## Ni₆PdFe₅ (space group Cmmm, #65)
vdW-DF2 results
magnetic moment: 1.39 Bohr magnetons per atom